DFT results

r2SCAN+rVV10 gives amorphous Sb31As18Ge10S41 (remark: a learned potential made the glass) a volumetric mass density of 4.306 g/cm^3, an E-modulus of 23.8 GPa, a mean coordination number ⟨r⟩ of 2.71, an average bond length d_avg of 2.501 Å and a ΔE_form of -0.101 eV atom⁻¹.

r2SCAN with HSE06's shift predicts that amorphous Si55P29Ti16 oxide (remark: a learned potential made the glass) has a calculated Tauc band gap of 4.54 eV and a RI at 633 nm of 1.613.

r2SCAN predicts that amorphous Si30Zn30Ga20Ge20 oxide (remark: a learned potential made the glass) has a static relative permittivity of 8.06.

r2SCAN with HSE06's shift gives amorphous indium tin germanium oxide (Sn/(In+Sn+Ge) = 0.37, Ge/(In+Sn+Ge) = 0.07) (remark: a learned potential made the glass) a RI at 633 nm of 2.093.

r2SCAN with HSE06's shift predicts that amorphous indium tin silicon germanium oxide (Sn/(In+Sn+Si+Ge) = 0.31, Si/(In+Sn+Si+Ge) = 0.17, Ge/(In+Sn+Si+Ge) = 0.06) (remark: a learned potential made the glass) has a calculated Tauc band gap of 2.63 eV and a RI at 633 nm of 1.954.

r2SCAN with HSE06's shift gives amorphous Ge–Te–Se (45 at.% Ge, 19 at.% Te and 36 at.% Se) (remark: a learned potential made the glass; this method failed a lab check: Tauc gap, between like materials) a calculated Tauc band gap of 0.837 eV.

r2SCAN+rVV10 predicts that amorphous Si63B28Al9 oxynitride with 46% N (remark: a learned potential made the glass) has a volumetric mass density of 2.533 g/cm^3, an E-modulus of 131 GPa, an average number of nearest neighbors per cation of 3.74, an average bond length d_avg of 1.639 Å and a ΔE_form of -1.94 eV atom⁻¹.

r2SCAN+rVV10 predicts that amorphous silicon boron magnesium aluminum oxide (B/(Si+B+Mg+Al) = 0.17, Mg/(Si+B+Mg+Al) = 0.12, Al/(Si+B+Mg+Al) = 0.06) (remark: a learned potential made the glass) has a volumetric mass density of 2.351 g/cm^3, an E-modulus of 61.6 GPa, an average number of nearest neighbors per cation of 3.91, an average bond length d_avg of 1.656 Å and a ΔE_form of -2.89 eV atom⁻¹.

r2SCAN with HSE06's shift predicts that amorphous As27Ge13Se52S8 (remark: a learned potential made the glass; this method failed a lab check: Tauc gap, between like materials) has a calculated Tauc band gap of 1.66 eV.

a learned potential predicts that amorphous As–Sb–Se (20 at.% As, 18 at.% Sb and 62 at.% Se) has a volumetric mass density of 4.720 g/cm^3 and an atomic number density of 33.11 atoms/nm³.

r2SCAN with HSE06's shift predicts that amorphous Sb–Se (45 at.% Sb and 55 at.% Se) (remark: a learned potential made the glass) has a RI at 1550 nm of 3.527.

r2SCAN+rVV10 gives amorphous Ge–As–Te (27 at.% Ge, 20 at.% As and 53 at.% Te) (remark: a learned potential made the glass) a volumetric mass density of 5.285 g/cm^3, an E-modulus of 22.1 GPa, a mean coordination number ⟨r⟩ of 2.76, an average bond length d_avg of 2.620 Å and a ΔE_form of 0.0699 eV atom⁻¹.